Q: What does PET-OMAD-S (machine-learned potential) give for Mg4IBr7 (No. 8)?
A: The bulk modulus K is 28 GPa.

Task: estimate the PET-OMat-S (machine-learned potential) result for MnZnSe2 (No. 164).
Answer: E_f -0.4 eV atom⁻¹

Task: estimate the AM05 result for GeTiCSn (No. 156) (constrained to the GeSiCSn lattice) (remark: doubtful).
Answer: mean density of states in a window of roughly ±0.2 eV centred on EF 0.328 states/eV per atom

Task: estimate the LDA result for Ag2CuSn (No. 11) ((001) in-plane biaxial strain of -2.4%).
Answer: calculated energy band gap 0.0 eV

Q: What does PBE0@PBE give for In3GaAl2P6 (No. 156)?
A: The calculated energy band gap is 2.3 eV.

Q: What does Stillinger-Weber (force field) give for Hg2ZnS2Se (No. 156)?
A: The bulk modulus K is 70 GPa.

Task: estimate the SevenNet-0 (machine-learned potential) result for WPtGe (P-62m).
Answer: E_f 0.0 eV atom⁻¹

Task: estimate the MACE-MPA-0 (machine-learned potential) result for Sb2Ga2PAs3 (No. 160) (remark: without LO-TO splitting).
Answer: highest-frequency Γ mode without LO–TO splitting 347 cm⁻¹

As measured, unstrained GaSb (zincblende, F-43m) has a bulk modulus of 57 GPa.
Task: estimate the LDA result for GaSb (constrained to the AlSb lattice).
Answer: bulk modulus K 50 GPa

Q: What does PET-OMAD-S (machine-learned potential) give for HfGeSi4N8 (R3m)?
A: The mean atomic volume is 9 Å3/atom.

Q: What does PET-OMAD-S (machine-learned potential) give for CdZnTe2 (No. 156) ((0001) in-plane biaxial strain of +3%, no out-of-plane cell relaxation) (remark: without LO-TO splitting)?
A: The highest-frequency Γ mode without LO–TO splitting is 162 cm⁻¹.

Q: What does PBE give for Sn3GeO8 (No. 47) (under +2.25% shear between [001] and [010])?
A: The reciprocal of the direction-averaged inverse hole effective mass is 2.154 m₀, the total energy per atom referenced to zero strain is 0.716 meV atom⁻¹ and the stress in shear is 0.858 GPa.

Q: What does HSE06@PBE give for an atomically thin sheet of ZnBi2Te4 (isotropic in-plane strain of +2.4%)?
A: The calculated Eg (direct) is 1.390 eV.

Task: estimate the PBEsol result for SnZrSi2O8 (I-4m2).
Answer: static relative permittivity 12

Task: estimate the MACE-MPA-0 (machine-learned potential) result for Al2InGaO6 (No. 187).
Answer: mean atomic volume 11 Å3/atom

Measurements on SiO2 (P3221) find a band gap of 8.9 eV (α-quartz).
Task: estimate the r2SCAN result for alpha-quartz SiO2 (P3221).
Answer: calculated energy band gap 6.2 eV